Computed values

Formula & System & Theory & Remark & Photon energy at which the O K-edge absorption cross section first reaches 0.25 Mb [eV] & E$_{centroid}$ (O K-edge XAS, 528–548 eV) [eV] & O K-edge XANES peak energy (peak 1 of 2) [eV] & O K-edge NEXAFS peak energy (2nd peak out of 2) [eV] \\
\hline
glassy InGaZnO$_{4}$ & O atom (neighbours Zn at 2.02 Å (which has 4 O), Zn at 2.04 Å (4 O), In at 2.06 Å (5 O), In at 2.16 Å (6 O)), undefected host, quenched structure no. 4, broadening width 1 eV, energies corrected to reproduce the experimental peak in ZnO & r²SCAN with half a core hole & such values missed their lab check; a learned potential made the glass & 531.64 & 538.88 & 535.3 & 537.9 \\